| compound | symmetry | system | functional | remark | result |
|---|---|---|---|---|---|
| Al6Re | Cmcm | vacancy-carbon pair (Vac_Al–C_i), Al(8f) vacancy | DFT-PBEsol | not checked against measurements | formation energy relative to the most stable C site in the extreme Al-rich limit, where a native defect has zero formation energy 1.99 eV; formation energy relative to the most stable C site in the extreme Re-rich limit, where a native defect has zero formation energy 0.77 eV; E_f − E_f,min for C sites at mid-range chemical potentials 0.99 eV |
| Al2Ti | Cmmm | interstitial C next to a vacancy of Al, vacancy on the 2d Al site, in a hole beside the vacant site, with the a axis shorter than b | DFT (r2SCAN) | not checked against measurements; probably only metastable against splitting into two defects | formation energy relative to the most stable C site in the extreme Al-rich limit, where a native defect has zero formation energy 2.38 eV; formation energy relative to the most stable C site in the extreme Ti-rich limit, where a native defect has zero formation energy 1.61 eV; E_f − E_f,min for C sites at mid-range chemical potentials 1.99 eV |
| rhodium monosilicide | Pnma | rearranged defect that started as C on the Rh site | DFT-PBEsol | not checked against measurements; a host atom left its site as it relaxed | formation energy relative to the most stable C site in the extreme Rh-rich limit, where a native defect has zero formation energy 3.71 eV; formation energy relative to the most stable C site in the extreme Si-rich limit, where a native defect has zero formation energy 0.00 eV; E_f − E_f,min for C sites at mid-range chemical potentials 0.69 eV |
| Ag | Fm-3m | interstitial C next to a vacancy of Ag | DFT-PBEsol | not checked against measurements | defect formation energy relative to the lowest-energy C site 0.92 eV |